Simulation summary

Ni$_5$Sn$_2$ (space group P4/mmm), on the lattice of Pt5Sn2 by r2SCAN meta-GGA -> near-Fermi-level density of states (DOS, window half-width ≈ 0.2 eV) 0.674 states/eV per atom, shear modulus (VRH average) 23.28 GPa, E$_{Hill}$ 54.65 GPa, c$_{11}$ 52.53 GPa, c$_{12}$ 9.46 GPa, c$_{13}$ 18.55 GPa
Hg3STe2 (space group Imm2) by LAK -> calculated band gap 0.0 eV
Ta$_2$Nb$_7$ (space group C2/m), at 6 GPa by DFT (PBEsol) -> near-Fermi-level density of states (DOS, window half-width ≈ 0.2 eV) 1.360 states/eV per atom
ScBiGa$_2$O$_6$ (space group P-3), on the lattice of YScGa2O6 by mBEEF -> directional harmonic mean hole mass ⟨1/m$_h$*⟩⁻¹ 1.738 m_0